Simulation summary

r2SCAN+rVV10 run on hydroxyl-terminated α-Al2O3(0001), 15.3 bridging OH per nm², reaction O-H* + O-SiH(NMe2)2* → (O)2SiH(NMe2)* + HNMe2 (later ligand exchange; following O-H* + SiH(NMe2)3 → O-SiH(NMe2)2* + HNMe2; the grafted Si is bonded to one O of the surface), 1.37 nm² slab cell finished: R(H-N) in the transition-state geometry, new bond = 1.07 Å, R(Si-O) in the transition-state geometry, new bond = 2.01 Å, d(O–H) at the TS (bond cleaved) = 1.53 Å, d(Si–N) at the TS (bond cleaved) = 1.95 Å, lower limit of the transition-state imaginary frequency = 818 cm^-1